DFT results

| Compound | System | Method | Remark | Bond dissociation energy D_0 [eV] |
|---|---|---|---|---|
| the gas-phase dissociation ZnEt(SiMe3) → ZnEt + SiMe3 | - | r²SCAN-D4//ωB97X-D3(BJ) | not checked against measurements | 2.64 |
| the gas-phase dissociation SiCl(OEt) → SiCl + OEt | - | CCSD(T)//ωB97X-D3(BJ) | not checked against measurements; a structure keeps a stray imaginary mode | 4.84 |
| vapor-phase elimination of atomic O from MnOBr2 to give MnBr2 | - | ωB97M-V//ωB97X-D3(BJ) | not checked against measurements | 2.12 |
| loss of SH from Zn(SH)2 to give Zn(SH) in the gas phase | - | r²SCAN-D4//ωB97X-D3(BJ) | not checked against measurements | 3.52 |
| the gas-phase dissociation CCl2Br → CCl2 + Br | - | r²SCAN-D4//ωB97X-D3(BJ) | not checked against measurements | 2.45 |
| vapor-phase elimination of atomic O from IrOBr to give IrBr | - | r²SCAN-D4//ωB97X-D3(BJ) | not checked against measurements | 5.47 |
| the gas-phase dissociation GaCl2(SMe) → GaCl2 + SMe | - | ωB97M-V//ωB97X-D3(BJ) | not checked against measurements | 3.24 |
| gas-phase dissociation ZrCl3(acac) → ZrCl2(acac) + Cl | acac: acetylacetonato | B2GP-PLYP-D3(BJ)//ωB97X-D3(BJ) | not checked against measurements | 4.30 |